DFT results

We ran PBEsol on rescaled r²SCAN geometries on an isolated 1.93 nm thick (0001) slab of Al3Ir (P63/mmc, No. 194) (15-layer slab, Al-terminated on both sides, surface layer 1.32 Å above the next Al/Ir layer before relaxation) (remark: this method missed its lab check on elements' work functions) and found that its work function is 3.76 eV.
When C54-TiSi2(001), restructured from the clean surface, after adsorbing 7.7 F per nm² (surface area of 1.57 nm² per cell) is calculated with RPBE//r²SCAN+rVV10 (remark: a rebuilt layer, which a real surface needn't reach), the work function Φ is 4.75 eV and the work function change upon surface modification is 0.45 eV.
We ran r²SCAN+rVV10 on the Rh(100) surface carrying 7.0 adsorbed fluorine atoms per nm², with no termination before adsorption (surface area of 1.15 nm² per cell) (remark: its electronic state is in doubt; this method missed its lab check on level shifts) and found that its work function Φ is 6.56 eV and its work function change upon surface modification is 1.35 eV.